Simulation summary

Task: estimate the r²SCAN+rVV10//rev-vdW-DF2 result for Al(N(CH3)2)(Me-amd) adsorbed on Al/Co-terminated CoAl(110) (Me-amd: N,N'-dimethylacetamidinate) (remark: the same calculation in rev-vdW-DF2 missed its lab check; the slab's lower magnetic state isn't used).
Answer: ΔEf [Al(s), CH4(g), NH3(g), H2(g) reference] 3.30 eV

Task: estimate the GGA-PBEsol result for diffusion of the In_Co-V_Co complex in CaF2-type cobalt disilicide (path: the lowest for long-range travel) (remark: not checked against measurements).
Answer: energy barrier to migration with the cell volume changed hydrostatically by -1.5% 3.128 eV, energy barrier to migration with the cell volume changed hydrostatically by +1.5% 2.941 eV, Em at -2% biaxial (001) in-plane strain, most favourable orientation 2.999 eV, Em at +2% biaxial (001) in-plane strain, most favourable orientation 2.936 eV, migration energy at -1% strain under uniaxial stress along [100], most favorable orientation 3.036 eV and migration energy at +1% strain under uniaxial stress along [100], most favorable orientation 2.981 eV

Task: estimate the r²SCAN on r²SCAN+rVV10 geometries result for a substrate-free TiO2 film (tetragonal rutile, P42/mnm) with (100) orientation and 3 layers of cations (bare) (remark: not checked against measurements).
Answer: γ_surf (mean of both faces) 1.03 J/m2 and vacuum-level difference ΔE_vac between the two sides (absolute value) 0.00 eV

Q: What does PBEsol ΔSCF on r²SCAN+rVV10 geometries give for a C atom (in C6H16NSi; bonded to H, N and 2 C; one of 2 alike) of reacted SiH3(NiPr2) (split into C6H16NSi (on Mo) and H (on Mo)) on bare Mo(110) (coverage 0.89 per nm²) (remark: its lab check passed, but had no case like this; other products may be lower; the hole is probably overscreened in this small cell; a charge-transfer final state, so the main line may lie higher)?
A: The C 1s core-level binding energy relative to EF (calibrated against one experimental peak) is 286.04 eV.

Task: estimate the transition-state theory on r²SCAN+rVV10 result for tetrakis(dimethylamido)hafnium adsorbed on a full inhibitor layer of acetic acid (bound by AcOH + OH* → C2H3O2* + H2O; 4.1 per nm²) on a-MoO3 with 4.1 OH/nm² (Mo native oxide model) (1.46 nm² cell) (remark: not checked against measurements; a structure isn't fully relaxed; includes a rearrangement of the surface; one patch of a glass that a learned potential made; the reference layer relaxed to a lower form; with estimated vibrations).
Answer: Ea(molecular desorption, 250 °C) in the Arrhenius rate law 1.54 eV, log10 of the frequency factor for molecular desorption in s⁻¹ at 250 °C 20.0, log10 k_des (k_des in s⁻¹) for desorption of the intact molecule at 150 °C 1.6, log10 k_des (k_des in s⁻¹) for desorption of the intact molecule at 250 °C 5.1 and log10 k_des (k_des in s⁻¹) for desorption of the intact molecule at 350 °C 7.5

Q: What does harmonic transition-state theory on rev-vdW-DF2 give for the dissociation of adsorbed CF2 into adsorbed CF and F on Ir(211) (remark: this method missed its lab check on barriers)?
A: The lg(k_fwd/s⁻¹) at 200 °C is 5.7, the lg(k_fwd/s⁻¹) at 300 °C is 6.9, the lg(k_fwd/s⁻¹) at 400 °C is 7.7 and the base-10 logarithm of the per-site reverse rate constant in s⁻¹ at 300 °C and unit coverages is 1.5.

Q: What does ωB97M-V//ωB97X-D3(BJ) give for gaseous AgI (name: silver monoiodide) (remark: not checked against measurements; probably a little low, as the bonds to iodine come out too short)?
A: The vertical electron affinity EA_v is 1.33 eV and the anion VDE is 1.51 eV.

Task: estimate the RPBE-D3//r²SCAN+rVV10 result for AlMe2Cl adsorbed on hydroxylated monoclinic HfO2(001), with 7.6 bridging OH per nm² (coverage 0.95 per nm², intact) (remark: not checked against measurements).
Answer: ΔE_ads relative to ½ [Al(CH3)2Cl]2(g) -1.17 eV

Q: What does r²SCAN ΔSCF on HSE06 geometries give for a Zn atom (bonded to 4 O at 1.86 to 2.05 Å; 6.5 Å into the amorphous InGaZnO4 from the interface) in a stack of a-SiO2 on a-InGaZnO4 (model 2) (remark: atoms' shifts narrowly missed their lab check; one small model of the interface)?
A: The Zn 2p binding energy shift relative to the average inside the amorphous InGaZnO4 is 0.03 eV.

Q: What does HSE give for a Ge vacancy in diamond-cubic germanium (at the measured lattice, charge -2, spin 1, about C3v symmetry, nucleus: Ge with 4 Ge at 2.45 to 2.51 Å, 2.51 Å from the atom with the most spin, mean of 6 alike) (remark: the ground state is unsure; probably depends on the cell's size; sensitive to the k-mesh; rough, as it's sensitive to the k-mesh; the isotropic part lacks core polarization)?
A: The isotropic ⁷³Ge hyperfine constant is -7.25 MHz and the ⁷³Ge axial hyperfine parameter b (defined by A∥ = a + 2b) is -1.54 MHz.

Task: estimate the HSE result for polar orthorhombic (Pca21) HfO2 with In on 12.5% of the cation sites and Ta on 12.5% of the cation sites (stress-free, one quasi-random Hf24In4Ta4O64 cell) (remark: not checked against measurements).
Answer: a-axis lattice constant 5.256 Å, lattice parameter b 5.021 Å and c-axis length 5.064 Å

Task: estimate the r²SCAN+rVV10 result for monoclinic (P21/c) ZrO2 with La on 12.5% of the cation sites and compensating vacancies on 3.12% of the O sites (clamped to the polar phase's (001) plane at +2% biaxial strain, in its own lowest orientation, one quasi-random Zr28La4O62 cell).
Answer: La effective coordination number 6.6, mean bond length around La 2.397 Å, Zr effective coordination number 6.5, mean bond length around Zr 2.138 Å, O effective coordination number 3.3 and mean bond length around O 2.152 Å

Task: estimate the r²SCAN-D4//PBE0-D3(BJ) result for the gas-phase reaction Te(SiH3)Cl → TeCl + SiH3 (remark: spin-orbit coupling is treated only roughly).
Answer: bond-breaking enthalpy at 298 K 232.1 kJ/mol

Q: What does LAK with a full core hole on r²SCAN geometries give for an O atom (of a hydroxyl; neighbours Ga at 2.12 Å (which has 5 O), In at 2.23 Å (6 O), In at 2.27 Å (5 O); H at 0.964 Å; 0.96 Å from the defect) at interstitial H (charge +1; as a hydroxyl; nearest metals In at 2.6 Å, Ga at 2.6 Å, In at 3.0 Å, Ga at 3.0 Å and Zn at 3.5 Å) in underdense amorphous InGaZnO4 of density 5.53 g/cm³ (1 eV broadening, energy scale calibrated to ZnO's measured peak) (remark: such values missed their lab check; a learned potential made the glass; includes a lasting rearrangement of the glass)?
A: The X-ray absorption onset E_onset at the O K edge (0.25 Mb criterion) is 532.98 eV, the O K-edge XAS centroid (528–548 eV) is 539.38 eV, the O K-edge XAS peak position (1st of 3 peaks) is 534.8 eV, the energy of the 2nd of 3 peaks in the O K-edge XANES is 541.1 eV and the energy of the 3rd of 3 peaks in the O K-edge XAS spectrum is 544.7 eV.

Task: estimate the transition-state theory with Eckart tunneling on ωB97M-V//ωB97X-D3(BJ) result for the gas-phase reaction Mo(MeCp)(CO)2(NO) + Si(NH2)4 → Mo(NH2)(CO)2(NO) + Si(NH2)3(cyclo[C(CH3)CHCHCHCH]) (second reactant: a molecular model of an amino group; surface modeled: silicon nitride) (remark: not checked against measurements; in ωB97M-V at 300 °C it's limited by the products' separation, so only an upper bound; another of the model's groups binds in the highest saddle, which may lie too low).
Answer: log10 of the high-pressure-limit rate constant (cm³ molecule⁻¹ s⁻¹) at 100 °C -45.8, log10 of the high-pressure-limit rate constant (cm³ molecule⁻¹ s⁻¹) at 200 °C -37.6, log10 of the high-pressure-limit rate constant (cm³ molecule⁻¹ s⁻¹) at 300 °C -32.4 and log10 of the high-pressure-limit rate constant (cm³ molecule⁻¹ s⁻¹) at 400 °C -29.9

Task: estimate the r²SCAN molecular dynamics result for the recoil ejection of Br from the surface of Si(100)-(2×1):H surface (one H per dimer atom) after substitution of Br for H at 1.7 sites/nm² (kick along the outward normal to the Br atom, which has 1 Br-Si bond to the surface and is outermost, 1.18 nm² cell at 0 K) (remark: this method missed its lab check on differences between elements' cohesive energies).
Answer: threshold recoil energy Eth 4.82 eV and ratio of threshold recoil energy to frozen-atom removal energy 1.32

Task: estimate the rev-vdW-DF2 result for the reaction TaNBr3* → TaNBr2* + Br* on N-terminated ε-TaN(10-11) (remark: this method puts whole depositions too far uphill).
Answer: reaction energy relative to isolated adsorbed species, without coadsorbate interactions -0.64 eV

Q: What does harmonic transition-state theory on r²SCAN+rVV10//rev-vdW-DF2 give for the reaction WF2* + H* → WF* + HF* on the W(110) surface (remark: the same calculation in rev-vdW-DF2 missed its lab check on barriers; only an estimate, as no saddle converged)?
A: The log10 of the forward reaction rate per site in s⁻¹ at unit coverages and 200 °C is -8.8, the log10 of the forward reaction rate per site in s⁻¹ at unit coverages and 300 °C is -4.8, the log10 of the forward reaction rate per site in s⁻¹ at unit coverages and 400 °C is -2.0 and the base-10 logarithm of the per-site reverse rate constant in s⁻¹ at 300 °C and unit coverages is 11.4.

Q: What does PBEsol ΔSCF on r²SCAN+rVV10 geometries give for an F atom (bonded to Si) of intact adsorbed SiF4 on amorphous Al2O3 with 7.2 F per nm² (coverage 0.90 per nm²) (remark: its lab check passed, but had no case like this; one small patch, and a learned potential made the glass; the surface is metastable, as it has a lower form; at best metastable, as a reacted form is lower; a bond of the surface opens)?
A: The binding energy Eb of the fluorine 1s level with respect to the vacuum level of the surface without adsorbates (calibrated to one measured line) is 693.23 eV.

Task: estimate the HSE06 on r²SCAN geometries result for an O atom (neighbours Ga at 1.75 Å (which has 3 O), Ga at 1.86 Å (4 O); 2.83 Å from the defect) at an O vacancy holding one H (charge +1; as H on metal; the missing O was bonded to 2 Ga and 1 Zn; nearest metals Ga at 1.9 Å, Zn at 1.9 Å, Ga at 2.4 Å, Ga at 3.7 Å and Zn at 3.9 Å) in amorphous In-Ga-Zn-O (In:Ga:Zn = 1:3:2) (remark: such values missed their lab check; a learned potential made the glass).
Answer: ¹⁷O quadrupole coupling constant (C_Q) -5.97 MHz and asymmetry parameter η of the electric field gradient tensor 0.84

Q: What does r²SCAN give for a Mg substitutional on Hf in ordered Hf0.5Zr0.5O2 (space group #4) (an ordered alloy) (remark: the spin is unsure)?
A: The unpaired-spin count for q = +2 is 2, the unpaired-spin count for q = 0 is 0.0, the unpaired-spin count for q = -2 is 0.0 and the on-site magnetic moment of Mg in the +2 charge state, integrated over the PAW sphere is 0.00 Bohr magnetons.

Task: estimate the scalar-relativistic r²SCAN result for the isolated neutral Lu–Ir diatomic system (lowest electronic state found, relative to the separate atoms) (remark: not checked against measurements; lacks spin-orbit coupling, which matters here).
Answer: interatomic potential at 1.1 Å 158.1 eV, interatomic potential at 1.2 Å 94.28 eV, interatomic potential at 1.3 Å 55.34 eV, interatomic potential at 1.4 Å 31.30 eV, interatomic potential at 1.5 Å 16.41 eV and interatomic potential at 1.6 Å 7.227 eV

Q: What does RPBE ΔSCF on r²SCAN+rVV10 geometries give for a surface Co atom (bonded to H and 9 Co, and to 2 B of the adsorbate; level with the adsorbate-free surface's top heavy atom) beside reacted B2H6 (split into B2H5 (on Co) and H (on Co)) on bare Co(0001) slab (coverage 1.19 per nm²) (remark: its lab check passed, but had no case like this; its calibration, in a metal, may not carry over; other products may be lower; about the mean of a spin-split line)?
A: The Co 2p3/2 core-level binding energy relative to EF (calibrated against one experimental peak) is 778.38 eV.

Task: estimate the B3LYP-D4/C-PCM result for the second transition state in the aqueous oxidation of the Si-H bond of Si-H at a corner of a ten-atom cage cut from silicon and capped with H, as on a (111) face (a cluster model of silicon) by H2O2 (3 further explicit waters, etchant at 1 mol/L, multistep oxidation; at this point: H-O forms, Si-H breaks and O-O breaks).
Answer: Si–H distance to the leaving group 1.552 Å and abs(ν_imag) 548 cm^-1